Calculated properties

compound	case	functional	remark	result
amorphous In-Zn-O with In:Zn = 2:1	Zn atom (bonded to 5 O; to 4 O without the defect; 3.44 Å from the defect) at an O vacancy holding one H (charge +1; as H on metal; the missing O was bonded to 3 In; nearest metals In at 1.7 Å, In at 2.0 Å, In at 3.3 Å, Zn at 3.5 Å and In at 3.6 Å)	r²SCAN	such values missed their lab check; a learned potential made the glass; includes a lasting rearrangement of the glass	⁶⁷Zn quadrupole coupling constant (C_Q) -16.7 MHz; quadrupolar asymmetry parameter ηQ 0.65
amorphous oxide with a metal composition of In:Ga:Zn = 2:1:1	Zn atom (bonded to 4 O at 1.87 to 2.32 Å), quenched, defect-free, sample ID 8	HSE06 on r²SCAN geometries	such values missed their lab check; a learned potential made the glass; the sign means little, as η is near 1	⁶⁷Zn quadrupole coupling constant (C_Q) 37.2 MHz
amorphous oxide with a metal composition of In:Ga:Zn = 1:1:2	Zn atom (bonded to 4 O; 2.66 Å from the defect) at interstitial H (charge -1; as a hydroxyl; nearest metals Zn at 2.2 Å, In at 2.4 Å, Zn at 2.4 Å, Zn at 2.7 Å and Zn at 3.0 Å)	LAK on r²SCAN geometries	such values missed their lab check; a learned potential made the glass; it may ionize in a larger cell; metals trap two of the electrons, and in HSE06 such forms are almost never as stable as charge +1	⁶⁷Zn quadrupole coupling constant (C_Q) 23.6 MHz
amorphous Ga-Zn-O with Ga:Zn = 1:5	Zn atom (bonded to 4 O; 3.90 Å from the defect) at interstitial H (charge -1; as a hydroxyl; nearest metals Zn at 2.4 Å, Zn at 2.5 Å, Zn at 2.6 Å, Zn at 2.6 Å and Zn at 2.8 Å)	HSE06 on r²SCAN geometries	such values missed their lab check; a learned potential made the glass; it may ionize in a larger cell; metals trap two of the electrons, and in HSE06 such forms are almost never as stable as charge +1; includes a lasting rearrangement of the glass; the sign means little, as η is near 1	⁶⁷Zn quadrupole coupling constant (C_Q) -24.9 MHz
amorphous Ga-Zn-O with Ga:Zn = 5:1	Zn atom (bonded to 5 O at 2.01 to 2.38 Å), quenched, defect-free, sample ID 6	HSE06 on r²SCAN geometries	such values missed their lab check; a learned potential made the glass	⁶⁷Zn quadrupole coupling constant (C_Q) 18.9 MHz
amorphous Ga-Zn-O with Ga:Zn = 1:2	Zn atom (bonded to 4 O; 3.89 Å from the defect) at an O vacancy holding one H (charge +1; as H on metal; the missing O was bonded to 1 Ga and 2 Zn; nearest metals Ga at 1.7 Å, Zn at 1.9 Å, Zn at 3.3 Å, Zn at 3.3 Å and Ga at 3.3 Å)	r²SCAN	such values missed their lab check; a learned potential made the glass	⁶⁷Zn quadrupole coupling constant (C_Q) 21.9 MHz; quadrupolar asymmetry parameter ηQ 0.34
amorphous oxide with a metal composition of In:Ga:Zn = 3:1:2	Zn atom (bonded to 4 O; 3.22 Å from the defect) at interstitial H (charge +1; as a hydroxyl; nearest metals In at 2.4 Å, In at 2.4 Å, Ga at 2.4 Å, Zn at 2.6 Å and Zn at 3.2 Å)	r²SCAN	such values missed their lab check; a learned potential made the glass	⁶⁷Zn quadrupole coupling constant (C_Q) -22.0 MHz; quadrupolar asymmetry parameter ηQ 0.51
amorphous oxide with a metal composition of In:Ga:Zn = 1:3:6	Zn atom (bonded to 3 O at 1.85 to 1.89 Å), quenched, defect-free, sample ID 5	HSE06 on r²SCAN geometries	such values missed their lab check; a learned potential made the glass	⁶⁷Zn quadrupole coupling constant (C_Q) 61.1 MHz
amorphous In-Zn-O with In:Zn = 1:3	Zn atom (bonded to 4 O; 3.07 Å from the defect) at an O vacancy with one H 3.4 Å away (charge -1; as H on metal; the missing O was bonded to 3 In and 1 Zn; the metals nearest to the vacant site are In at 1.7 Å, Zn at 2.0 Å, Zn at 2.2 Å, Zn at 2.7 Å and Zn at 3.0 Å)	LAK on r²SCAN geometries	such values missed their lab check; a learned potential made the glass; it may ionize in a larger cell; metals trap two of the electrons, and in HSE06 such forms are almost never as stable as charge +1	⁶⁷Zn quadrupole coupling constant (C_Q) 12.4 MHz
amorphous Ga-Zn-O with Ga:Zn = 2:1	Zn atom (with a share of the trapped electrons; neighbours O at 1.96 and 2.08 Å; nearest metal Zn at 2.31 Å; 3.88 Å from the defect) at interstitial H (charge -1; as a hydroxyl; nearest metals Ga at 2.5 Å, Zn at 2.5 Å, Zn at 2.5 Å, Zn at 2.6 Å and Ga at 2.7 Å)	r²SCAN	such values missed their lab check; a learned potential made the glass; metals trap two of the electrons; includes a lasting rearrangement of the glass; the sign means little, as η is near 1	⁶⁷Zn quadrupole coupling constant (C_Q) 34.5 MHz; quadrupolar asymmetry parameter ηQ 0.86
amorphous oxide with a metal composition of In:Ga:Zn = 2:1:2	Zn atom (bonded to 4 O; 3.77 Å from the defect) at interstitial H (charge +1; as a hydroxyl; nearest metals Zn at 2.4 Å, Zn at 2.5 Å, Zn at 2.5 Å, In at 2.6 Å and In at 3.0 Å)	HSE06 on r²SCAN geometries	such values missed their lab check; a learned potential made the glass; includes a lasting rearrangement of the glass	⁶⁷Zn quadrupole coupling constant (C_Q) 21.1 MHz
amorphous oxide with a metal composition of In:Ga:Zn = 2:1:3	Zn atom (bonded to 4 O; 2.63 Å from the defect) at an O vacancy (charge 0; the missing O was bonded to 2 In and 1 Zn; nearest metals In at 2.0 Å, Zn at 2.3 Å, In at 2.6 Å, Zn at 2.6 Å and In at 3.0 Å)	r²SCAN	such values missed their lab check; a learned potential made the glass; it may ionize in a larger cell	⁶⁷Zn quadrupole coupling constant (C_Q) 16.9 MHz; quadrupolar asymmetry parameter ηQ 0.08
amorphous Ga-Zn-O with Ga:Zn = 1:1	Zn atom (bonded to 5 O; 3.00 Å from the defect) at interstitial H (charge -1; as H on metal; nearest metals Ga at 1.6 Å, Zn at 2.2 Å, Ga at 2.5 Å, Zn at 2.9 Å and Zn at 3.0 Å)	r²SCAN	such values missed their lab check; a learned potential made the glass; usually not the lowest form at this charge	⁶⁷Zn quadrupole coupling constant (C_Q) -16.5 MHz; quadrupolar asymmetry parameter ηQ 0.71
amorphous InGaZnO₄ quenched at 3 K/ps	Zn atom (bonded to 4 O; to 5 O without the defect; 2.31 Å from the defect) at an O vacancy holding one H (charge +1; as H on metal; the missing O was bonded to 2 In and 2 Zn; nearest metals Zn at 1.9 Å, In at 2.0 Å, Zn at 2.3 Å, In at 2.4 Å and Ga at 3.4 Å)	LAK on r²SCAN geometries	such values missed their lab check; a learned potential made the glass	⁶⁷Zn quadrupole coupling constant (C_Q) 27.0 MHz
amorphous In-Zn-O with In:Zn = 1:5	Zn atom (bonded to 4 O and 1 H; to 4 O without the defect; 1.93 Å from the defect) at an O vacancy holding one H (charge -1; as H on metal; the missing O was bonded to 1 In and 3 Zn; nearest metals Zn at 1.6 Å, Zn at 1.9 Å, In at 2.1 Å, Zn at 2.5 Å and Zn at 3.1 Å)	LAK on r²SCAN geometries	such values missed their lab check; a learned potential made the glass; it may ionize in a larger cell; metals trap two of the electrons, and in HSE06 such forms are almost never as stable as charge +1; the sign means little, as η is near 1	⁶⁷Zn quadrupole coupling constant (C_Q) -23.1 MHz
amorphous oxide with a metal composition of In:Ga:Zn = 1:3:2	Zn atom (bonded to 4 O; 2.81 Å from the defect) at an O vacancy (charge +2; the missing O was bonded to 2 Ga; nearest metals Ga at 1.6 Å, Ga at 2.7 Å, Zn at 2.8 Å, Ga at 3.1 Å and In at 3.5 Å)	HSE06 on r²SCAN geometries	such values missed their lab check; a learned potential made the glass; includes a lasting rearrangement of the glass	⁶⁷Zn quadrupole coupling constant (C_Q) 24.7 MHz
amorphous In-Ga-Zn oxide (In:Ga:Zn = 5:1:3)	Zn atom (bonded to 5 O; 2.48 Å from the defect) at interstitial H (charge -1; as a hydroxyl; nearest metals In at 2.3 Å, Zn at 2.5 Å, In at 2.5 Å, In at 2.7 Å and Zn at 3.0 Å)	LAK on r²SCAN geometries	such values missed their lab check; a learned potential made the glass; metals trap two of the electrons, and in HSE06 such forms are almost never as stable as charge +1; includes a lasting rearrangement of the glass	⁶⁷Zn quadrupole coupling constant (C_Q) -24.1 MHz
amorphous In-Zn-O with In:Zn = 1:2	Zn atom (bonded to 4 O; 2.62 Å from the defect) at interstitial H (charge -1; as H on metal; nearest metals Zn at 1.6 Å, In at 1.9 Å, Zn at 2.1 Å, Zn at 2.6 Å and Zn at 3.2 Å)	HSE06 on r²SCAN geometries	such values missed their lab check; a learned potential made the glass; usually not the lowest form at this charge	⁶⁷Zn quadrupole coupling constant (C_Q) 17.4 MHz
amorphous In-Zn-O with In:Zn = 1:1	Zn atom (bonded to 4 O; 3.97 Å from the defect) at an O vacancy (charge +2; the missing O was bonded to 1 In and 2 Zn; nearest metals Zn at 2.0 Å, In at 2.1 Å, Zn at 2.4 Å, Zn at 3.4 Å and Zn at 3.4 Å)	HSE06 on r²SCAN geometries	such values missed their lab check; a learned potential made the glass; includes a lasting rearrangement of the glass	⁶⁷Zn quadrupole coupling constant (C_Q) 18.4 MHz
amorphous oxide with a metal composition of In:Ga:Zn = 1:4:1	Zn atom (neighbours O at 1.92, 1.94 and 1.98 Å; H at 1.79 Å; nearest metal Ga at 2.89 Å; 1.79 Å from the defect) at an O vacancy holding one H (charge -1; as H on metal; the missing O was bonded to 1 In, 1 Ga and 1 Zn; nearest metals Ga at 1.5 Å, In at 1.8 Å, Zn at 2.3 Å, In at 3.4 Å and Ga at 3.6 Å)	HSE06 on r²SCAN geometries	such values missed their lab check; a learned potential made the glass; metals trap two of the electrons, and in HSE06 such forms are almost never as stable as charge +1	⁶⁷Zn quadrupole coupling constant (C_Q) 33.6 MHz; quadrupolar asymmetry parameter ηQ 0.28
amorphous oxide with a metal composition of In:Ga:Zn = 1:1:4	Zn atom (bonded to 4 O; 2.29 Å from the defect) at an O vacancy (charge +2; the missing O was bonded to 1 Ga and 3 Zn; nearest metals Ga at 1.8 Å, Zn at 2.0 Å, Zn at 2.3 Å, Zn at 2.5 Å and Ga at 2.9 Å)	r²SCAN	such values missed their lab check; a learned potential made the glass	⁶⁷Zn quadrupole coupling constant (C_Q) 28.9 MHz; quadrupolar asymmetry parameter ηQ 0.42
amorphous In-Zn-O with In:Zn = 5:1	Zn atom (bonded to 5 O at 2.00 to 2.32 Å), quenched, defect-free, sample ID 7	r²SCAN	such values missed their lab check; a learned potential made the glass	⁶⁷Zn quadrupole coupling constant (C_Q) 24.5 MHz; quadrupolar asymmetry parameter ηQ 0.53
amorphous oxide with a metal composition of In:Ga:Zn = 3:1:1	Zn atom (bonded to 4 O; 3.41 Å from the defect) at an O vacancy (charge +2; the missing O was bonded to 2 In and 1 Ga; nearest metals Ga at 2.1 Å, In at 2.2 Å, In at 2.3 Å, In at 3.1 Å and Zn at 3.4 Å)	r²SCAN	such values missed their lab check; a learned potential made the glass	⁶⁷Zn quadrupole coupling constant (C_Q) 34.9 MHz; quadrupolar asymmetry parameter ηQ 0.04
amorphous oxide with a metal composition of In:Ga:Zn = 3:2:1	Zn atom (with a share of the trapped electrons; neighbours O at 1.97, 1.99 and 2.21 Å; nearest metal Ga at 2.34 Å; 2.04 Å from the defect) at an O vacancy (charge 0; the missing O was bonded to 1 In, 1 Ga and 2 Zn; nearest metals Ga at 1.7 Å, Zn at 2.0 Å, In at 2.4 Å, Zn at 2.5 Å and Ga at 3.2 Å)	r²SCAN	such values missed their lab check; a learned potential made the glass	⁶⁷Zn quadrupole coupling constant (C_Q) 27.1 MHz; quadrupolar asymmetry parameter ηQ 0.52